First-principles data

formula; case; method; remark; result
amorphous SiOₓ with x = 1.75 (modelled as Si40O70); one HF molecule, at one cell's bottleneck, centred 2.72 Å from the nearest atom of the undisturbed glass, closest contact H to O 2.05 Å; r2SCAN+rVV10; "not checked against measurements; the glass is a bond-switching model"; "overall permeation barrier along the optimal minimum-energy path (MEP) through the glass, referenced to the isolated gas species -0.25 eV; percolation barrier for diffusion through the glass, measured from the deepest site 0.43 eV; zero-point energy correction to the permeation barrier 0.03 eV"
amorphous GeSe; one Ar atom, at one cell's bottleneck, centred 2.47 Å from the nearest atom of the undisturbed glass, closest contact Ar to Se 3.08 Å; PBE0-D3(BJ) on r2SCAN+rVV10 geometries; "not checked against measurements; a learned potential made the glass; bonds of the glass change; what the saddle joins is unconfirmed; the barrier is only a lower bound for its path; a lower path may be missing"; "overall permeation barrier along the optimal minimum-energy path (MEP) through the glass, referenced to the isolated gas species 1.81 eV; percolation barrier for diffusion through the glass, measured from the deepest site 1.46 eV"
As2Se3 in the amorphous state; one triplet O2 molecule, at one cell's bottleneck, centred 1.95 Å from the nearest atom of the undisturbed glass, closest contact O to As 2.74 Å; rev-vdW-DF2 on r2SCAN+rVV10 geometries; "not checked against measurements; a learned potential made the glass; the search can miss sites where the gas takes an electron or reacts; the top is approximate, as no saddle converged"; "overall permeation barrier along the optimal minimum-energy path (MEP) through the glass, referenced to the isolated gas species 0.47 eV; percolation barrier for diffusion through the glass, measured from the deepest site 0.62 eV"
GeSe2 in the amorphous state; one CO molecule, at one cell's bottleneck, centred 2.15 Å from the nearest atom of the undisturbed glass, closest contact C to Se 3.03 Å; r2SCAN on r2SCAN+rVV10 geometries; "not checked against measurements; a learned potential made the glass"; "overall permeation barrier along the optimal minimum-energy path (MEP) through the glass, referenced to the isolated gas species 0.63 eV; percolation barrier for diffusion through the glass, measured from the deepest site 0.69 eV"
amorphous MgAl2O4; one Ar atom, at one cell's bottleneck, in a ring of 4 Al, 1 Mg and 5 O atoms, centred 1.57 Å from the nearest atom of the undisturbed glass, closest contact Ar to O 2.48 Å; r2SCAN+rVV10; "not checked against measurements; a learned potential made the glass; bonds of the glass change; a lower path may be missing"; "overall permeation barrier along the optimal minimum-energy path (MEP) through the glass, referenced to the isolated gas species 4.39 eV; percolation barrier for diffusion through the glass, measured from the deepest site 3.86 eV; zero-point energy correction to the permeation barrier 0.03 eV"
amorphous Al3O3N; one triplet O2 molecule, at one cell's bottleneck, centred 1.4 Å from the nearest atom of the undisturbed glass, closest contact O to Al 1.93 Å; r2SCAN on r2SCAN+rVV10 geometries; "not checked against measurements; a learned potential made the glass; bonds of the glass change; the search can miss sites where the gas takes an electron or reacts; for the intact gas, which may also react with the glass; the gas reacts beyond the saddle; the gas is partly an ion, which semilocal DFT favours; some of the gas's spin passes to the glass; a lower path may be missing"; "overall permeation barrier along the optimal minimum-energy path (MEP) through the glass, referenced to the isolated gas species 5.12 eV; percolation barrier for diffusion through the glass, measured from the deepest site 3.48 eV"
amorphous TiSi2O6; one CO molecule; PBE0-D3(BJ) on r2SCAN+rVV10 geometries; "not checked against measurements; a learned potential made the glass"; energy barrier for permeation from the gas phase to the highest saddle point on the most favourable path through the glass, median across 5 simulation cells 1.02 eV
SiN:H (Si-rich, amorphous, H content 13 at.%, model Si52N56H16); one NH3 molecule; r2SCAN+rVV10; "not checked against measurements; the glass is a bond-switching model; for the intact gas, which may also react with the glass; in some cells the gas only turns or shifts at the saddle, or a lower path may be missing, or the gas reacts beyond the saddle, or one of the path's saddles is unconfirmed, so the barrier may be too low"; "energy barrier for permeation from the gas phase to the highest saddle point on the most favourable path through the glass, median across 5 simulation cells 3.23 eV; E_top − E_gas for permeation, ZPE included (highest point of the easiest path through the glass above the free-gas level, 5-cell median) 3.37 eV; median diffusion barrier over 5 cells (highest point on the lowest-barrier path through the glass, relative to the lowest-energy site) 3.80 eV; activation energy for diffusion with ZPE correction (peak of the most favourable route through the glass, measured from the lowest-energy site, median across 5 cells) 3.87 eV"
Ga2O3 in the amorphous state; one Ne atom; r2SCAN on r2SCAN+rVV10 geometries; "not checked against measurements; a learned potential made the glass; in some cells the barrier is only a lower bound for its path, or one of the path's saddles is unconfirmed, so the barrier may be too low, or a lower path may be missing"; "energy barrier for permeation from the gas phase to the highest saddle point on the most favourable path through the glass, median across 5 simulation cells 2.44 eV; median diffusion barrier over 5 cells (highest point on the lowest-barrier path through the glass, relative to the lowest-energy site) 2.31 eV"
Nb2O5 in the amorphous state; one H2O molecule; r2SCAN+rVV10; "not checked against measurements; a learned potential made the glass; for the intact gas, which may also react with the glass; in some cells one of the path's saddles is unconfirmed, so the barrier may be too low, or a lower path may be missing, or what the saddle joins is unconfirmed, or the barrier is only a lower bound for its path, or the energy may include a settling of the glass"; "energy barrier for permeation from the gas phase to the highest saddle point on the most favourable path through the glass, median across 5 simulation cells 0.08 eV; E_top − E_gas for permeation, ZPE included (highest point of the easiest path through the glass above the free-gas level, 5-cell median) 0.19 eV"
ZrSiO4 in the amorphous state; one Ar atom, at one cell's bottleneck, in a ring of 1 Zr, 6 Si and 7 O atoms, centred 1.68 Å from the nearest atom of the undisturbed glass, closest contact Ar to O 2.60 Å; r2SCAN+rVV10; "not checked against measurements; a learned potential made the glass"; "overall permeation barrier along the optimal minimum-energy path (MEP) through the glass, referenced to the isolated gas species 2.14 eV; percolation barrier for diffusion through the glass, measured from the deepest site 2.25 eV; zero-point energy correction to the permeation barrier 0.03 eV"
a-SiO2 (normal density, bond-switching model); one NO molecule, at one cell's bottleneck, centred 2.48 Å from the nearest atom of the undisturbed glass, closest contact O to O 2.63 Å; rev-vdW-DF2 on r2SCAN+rVV10 geometries; "not checked against measurements; the glass is a bond-switching model; the search can miss sites where the gas takes an electron or reacts"; "overall permeation barrier along the optimal minimum-energy path (MEP) through the glass, referenced to the isolated gas species 0.15 eV; percolation barrier for diffusion through the glass, measured from the deepest site 0.47 eV"
Si2N2O in the amorphous state; one H2O molecule, at one cell's bottleneck, in a ring of 6 Si, 4 N and 2 O atoms, centred 1.89 Å from the nearest atom of the undisturbed glass, closest contact H to O 1.29 Å; PBE0-D3(BJ) on r2SCAN+rVV10 geometries; "not checked against measurements; a learned potential made the glass; for the intact gas, which may also react with the glass"; "overall permeation barrier along the optimal minimum-energy path (MEP) through the glass, referenced to the isolated gas species 2.82 eV; percolation barrier for diffusion through the glass, measured from the deepest site 3.52 eV"
GeS2 in the amorphous state; one NH3 molecule, at one cell's bottleneck, centred 2.67 Å from the nearest atom of the undisturbed glass, closest contact H to S 2.60 Å; rev-vdW-DF2 on r2SCAN+rVV10 geometries; "not checked against measurements; a learned potential made the glass; one of the path's saddles is unconfirmed, so the barrier may be too low; a lower path may be missing"; "overall permeation barrier along the optimal minimum-energy path (MEP) through the glass, referenced to the isolated gas species 0.00 eV; percolation barrier for diffusion through the glass, measured from the deepest site 1.13 eV"
LaAlO3 in the amorphous state; one Ne atom, at one cell's bottleneck, in a ring of 1 Al, 3 La and 4 O atoms, centred 1.68 Å from the nearest atom of the undisturbed glass, closest contact Ne to O 2.40 Å; r2SCAN+rVV10; "not checked against measurements; a learned potential made the glass; bonds of the glass change"; "overall permeation barrier along the optimal minimum-energy path (MEP) through the glass, referenced to the isolated gas species 1.55 eV; zero-point energy correction to the permeation barrier 0.03 eV"
CaMgSi2O6 in the amorphous state; one H2O molecule, at one cell's bottleneck, in a ring of 3 Ca, 1 Mg, 2 Si and 6 O atoms, centred 1.14 Å from the nearest atom of the undisturbed glass, closest contact H to O 1.37 Å; r2SCAN+rVV10; "not checked against measurements; a learned potential made the glass; bonds of the glass change; for the intact gas, which may also react with the glass; a lower path may be missing"; "overall permeation barrier along the optimal minimum-energy path (MEP) through the glass, referenced to the isolated gas species 1.32 eV; percolation barrier for diffusion through the glass, measured from the deepest site 2.40 eV; zero-point energy correction to the permeation barrier 0.10 eV"
amorphous ZnSnO3; one H2 molecule; rev-vdW-DF2 on r2SCAN+rVV10 geometries; "not checked against measurements; a learned potential made the glass; for the intact gas, which may also react with the glass; in some cells one of the path's saddles is unconfirmed, so the barrier may be too low, or a lower path may be missing, or the gas reacts beyond the saddle, or the energy may include a settling of the glass"; energy barrier for permeation from the gas phase to the highest saddle point on the most favourable path through the glass, median across 3 simulation cells 1.71 eV
Ta2O5 in the amorphous state; one Kr atom, at one cell's bottleneck, in a ring of 6 Ta and 6 O atoms, centred 1.97 Å from the nearest atom of the undisturbed glass, closest contact Kr to O 2.75 Å; r2SCAN on r2SCAN+rVV10 geometries; "not checked against measurements; a learned potential made the glass; bonds of the glass change"; "overall permeation barrier along the optimal minimum-energy path (MEP) through the glass, referenced to the isolated gas species 2.49 eV; percolation barrier for diffusion through the glass, measured from the deepest site 2.05 eV"
La2Si2O7 in the amorphous state; one H2O molecule, at one cell's bottleneck, centred 1.57 Å from the nearest atom of the undisturbed glass, closest contact H to O 1.39 Å; rev-vdW-DF2 on r2SCAN+rVV10 geometries; "not checked against measurements; a learned potential made the glass; bonds of the glass change; for the intact gas, which may also react with the glass; what the saddle joins is unconfirmed; the barrier is only a lower bound for its path; a lower path may be missing"; "overall permeation barrier along the optimal minimum-energy path (MEP) through the glass, referenced to the isolated gas species 0.93 eV; percolation barrier for diffusion through the glass, measured from the deepest site 1.86 eV"
hydrogenated amorphous silicon carbonitride (SiCN:H) with 21% H (modelled as Si46N32C26H28); one Ne atom, at one cell's bottleneck, in a ring of 10 Si, 7 C and 3 N atoms, centred 1.83 Å from the nearest atom of the undisturbed glass, closest contact Ne to H 1.97 Å; PBE0-D3(BJ) on r2SCAN+rVV10 geometries; "not checked against measurements; the glass is a bond-switching model"; "overall permeation barrier along the optimal minimum-energy path (MEP) through the glass, referenced to the isolated gas species 0.28 eV; percolation barrier for diffusion through the glass, measured from the deepest site 0.36 eV"
organosilicate glass (SiCOH) with one methyl group to each Si (modelled as Si22C22O33H66); one Cl2 molecule, at one cell's bottleneck, centred 2.22 Å from the nearest atom of the undisturbed glass, closest contact Cl to H 2.73 Å; PBE0-D3(BJ) on r2SCAN+rVV10 geometries; "not checked against measurements; the glass is a bond-switching model; for the intact gas, which may also react with the glass; what the saddle joins is unconfirmed; the barrier is only a lower bound for its path; a lower path may be missing"; "overall permeation barrier along the optimal minimum-energy path (MEP) through the glass, referenced to the isolated gas species 0.09 eV; percolation barrier for diffusion through the glass, measured from the deepest site 0.37 eV"
amorphous Y2Si2O7; one He atom, at one cell's bottleneck, in a ring of 2 Y, 2 Si and 4 O atoms, centred 1.42 Å from the nearest atom of the undisturbed glass, closest contact He to O 2.04 Å; PBE0-D3(BJ) on r2SCAN+rVV10 geometries; "not checked against measurements; a learned potential made the glass; bonds of the glass change"; "overall permeation barrier along the optimal minimum-energy path (MEP) through the glass, referenced to the isolated gas species 1.34 eV; percolation barrier for diffusion through the glass, measured from the deepest site 1.29 eV"
amorphous Y2O3; one triplet O2 molecule, at one cell's bottleneck, centred 1.78 Å from the nearest atom of the undisturbed glass, closest contact O to O 2.12 Å; r2SCAN on r2SCAN+rVV10 geometries; "not checked against measurements; a learned potential made the glass; bonds of the glass change; the search can miss sites where the gas takes an electron or reacts; for the intact gas, which may also react with the glass; the gas reacts beyond the saddle; the gas is partly an ion, which semilocal DFT favours; some of the gas's spin passes to the glass; a lower path may be missing; the top is approximate, as no saddle converged"; overall permeation barrier along the optimal minimum-energy path (MEP) through the glass, referenced to the isolated gas species 3.25 eV
Sc2O3 in the amorphous state; one H2 molecule; r2SCAN on r2SCAN+rVV10 geometries; "not checked against measurements; a learned potential made the glass; for the intact gas, which may also react with the glass; in some cells the top is approximate, as no saddle converged, or a lower path may be missing"; "energy barrier for permeation from the gas phase to the highest saddle point on the most favourable path through the glass, median across 5 simulation cells 2.03 eV; median diffusion barrier over 5 cells (highest point on the lowest-barrier path through the glass, relative to the lowest-energy site) 1.35 eV"
Hf2Si2O5N2 in the amorphous state; one Ar atom, at one cell's bottleneck, centred 1.04 Å from the nearest atom of the undisturbed glass, closest contact Ar to O 2.51 Å; rev-vdW-DF2 on r2SCAN+rVV10 geometries; "not checked against measurements; a learned potential made the glass; bonds of the glass change; what the saddle joins is unconfirmed; the top is approximate, as no saddle converged"; "overall permeation barrier along the optimal minimum-energy path (MEP) through the glass, referenced to the isolated gas species 4.61 eV; percolation barrier for diffusion through the glass, measured from the deepest site 4.89 eV"
Na2Si2O5 in the amorphous state; one H2O molecule, at one cell's bottleneck, in a ring of 4 Na, 2 Si and 6 O atoms, centred 0.4 Å from the nearest atom of the undisturbed glass, closest contact H to O 1.60 Å; rev-vdW-DF2 on r2SCAN+rVV10 geometries; "not checked against measurements; a learned potential made the glass; bonds of the glass change; for the intact gas, which may also react with the glass; a lower path may be missing"; "overall permeation barrier along the optimal minimum-energy path (MEP) through the glass, referenced to the isolated gas species 0.38 eV; percolation barrier for diffusion through the glass, measured from the deepest site 1.39 eV"
SiBCN glass (H atomic fraction 8%, model stoichiometry Si28B24N54C8H10); one Xe atom; r2SCAN on r2SCAN+rVV10 geometries; "not checked against measurements; the glass is a bond-switching model; in some cells what the saddle joins is unconfirmed, or a structure isn't fully relaxed, or the barrier is only a lower bound for its path, or one of the path's saddles is unconfirmed, so the barrier may be too low"; energy barrier for permeation from the gas phase to the highest saddle point on the most favourable path through the glass, median across 5 simulation cells 3.76 eV
SnO2 in the amorphous state; one H2 molecule, at one cell's bottleneck, in a ring of 4 Sn and 4 O atoms, centred 1.6 Å from the nearest atom of the undisturbed glass, closest contact H to O 1.79 Å; rev-vdW-DF2 on r2SCAN+rVV10 geometries; "not checked against measurements; a learned potential made the glass; for the intact gas, which may also react with the glass"; "overall permeation barrier along the optimal minimum-energy path (MEP) through the glass, referenced to the isolated gas species 2.96 eV; percolation barrier for diffusion through the glass, measured from the deepest site 3.08 eV"
amorphous HfAl2O5; one Kr atom, at one cell's bottleneck, in a ring of 4 Al, 2 Hf and 6 O atoms, centred 1.54 Å from the nearest atom of the undisturbed glass, closest contact Kr to O 2.54 Å; r2SCAN on r2SCAN+rVV10 geometries; "not checked against measurements; a learned potential made the glass; bonds of the glass change; a lower path may be missing"; "overall permeation barrier along the optimal minimum-energy path (MEP) through the glass, referenced to the isolated gas species 6.10 eV; percolation barrier for diffusion through the glass, measured from the deepest site 4.25 eV"
Al2SiO5 in the amorphous state; one Kr atom, at one cell's bottleneck, in a ring of 4 Al, 2 Si and 6 O atoms, centred 1.93 Å from the nearest atom of the undisturbed glass, closest contact Kr to O 2.62 Å; PBE0-D3(BJ) on r2SCAN+rVV10 geometries; "not checked against measurements; a learned potential made the glass; bonds of the glass change; one of the path's saddles is unconfirmed, so the barrier may be too low"; "overall permeation barrier along the optimal minimum-energy path (MEP) through the glass, referenced to the isolated gas species 3.08 eV; percolation barrier for diffusion through the glass, measured from the deepest site 2.54 eV"
amorphous SiO_x network with stoichiometry x = 1.5 (represented by Si44O66); one triplet O2 molecule, at one cell's bottleneck, in a ring of 6 Si and 6 O atoms, centred 1.99 Å from the nearest atom of the undisturbed glass, closest contact O to O 2.37 Å; rev-vdW-DF2 on r2SCAN+rVV10 geometries; "not checked against measurements; the glass is a bond-switching model; the search can miss sites where the gas takes an electron or reacts"; "overall permeation barrier along the optimal minimum-energy path (MEP) through the glass, referenced to the isolated gas species 1.18 eV; percolation barrier for diffusion through the glass, measured from the deepest site 1.40 eV"
MgSiO3 in the amorphous state; one He atom, at one cell's bottleneck, in a ring of 3 Mg, 3 Si and 6 O atoms, centred 1.73 Å from the nearest atom of the undisturbed glass, closest contact He to Mg 1.93 Å; PBE0-D3(BJ) on r2SCAN+rVV10 geometries; "not checked against measurements; a learned potential made the glass"; "overall permeation barrier along the optimal minimum-energy path (MEP) through the glass, referenced to the isolated gas species 1.08 eV; percolation barrier for diffusion through the glass, measured from the deepest site 1.13 eV"